a-InGaZnO4, Zn atom (bonded to 4 O and 1 H; to 4 O without the defect; 1.65 Å from the defect) at an O vacancy holding two H (charge 0; as two H on metals; the missing O was bonded to 1 Ga and 2 Zn; nearest metals Zn at 1.5 Å, Zn at 2.7 Å, Zn at 2.8 Å, Zn at 3.5 Å and Ga at 3.5 Å) | r²SCAN (remark: such values missed their lab check; a learned potential made the glass; the structure isn't a minimum in HSE06; includes a lasting rearrangement of the glass; the sign means little, as η is near 1) | quadrupole coupling C_Q of ⁶⁷Zn -16.1 MHz | field-gradient asymmetry η 0.92